DFT results

crystal  system  method  remark  ¹⁷O quadrupolar coupling constant C_Q [MHz]
a-InGaZnO4 obtained at a quenching rate of 270 K ps⁻¹  O atom (bonded to 2 In, 1 Ga and 1 Zn; 3.86 Å from the defect) at interstitial H (charge +1; as a hydroxyl; nearest metals Zn at 2.3 Å, In at 2.5 Å, Zn at 2.8 Å, In at 2.9 Å and Zn at 3.1 Å)  HSE06 on r²SCAN geometries  such values missed their lab check; a learned potential made the glass  3.09